Calculated properties

Calculations on Mn migration by the vacancy mechanism in MoC (P-6m2) (on Mo's site, paired with a vacancy of Mo) with r2SCAN yield a Bader charge of Mn (at the transition state) of 1.05 e, a magnetic moment of Mn (at the transition state) of 2.25 μB, a relaxation volume (at the transition state) of -2.5 Å³ and a shortest Mn-C distance (at the transition state) of 2.15 Å. Calculations on a single interstitial Mn atom in a-Si2N2O (+1 charge state, average over supercells) with r2SCAN (remark: a learned potential made the glass) yield a Bader charge of Mn (at the transition state of migration) of 1.02 e, a net spin moment (at the transition state of migration) of 4 μB, a distance from Mn to its nearest atom (at the transition state of migration) of 2.07 Å and a strain energy of the glass (at the transition state of migration) of 1.00 eV. With r2SCAN, we obtain for vacancy-mediated migration of manganese in Ru2Al3 (I4/mmm) (replacing aluminum, with an aluminum-site vacancy as its partner) a Bader charge of Mn (at the transition state) of 0.35 e, a magnetic moment of Mn (at the transition state) of 3.38 μB, a relaxation volume (at the transition state) of -6.0 Å³, a shortest Mn-Ru distance (at the transition state) of 2.52 Å and a shortest Mn-Al distance (at the transition state) of 2.56 Å. Calculations on Mn_i in niobium (Nb) (Im-3m) with r2SCAN yield a Bader charge of Mn of -1.01 e, a magnetic moment of Mn of 0 μB, a relaxation volume of 17.3 Å³ and a shortest Mn-Nb distance of 2.18 Å.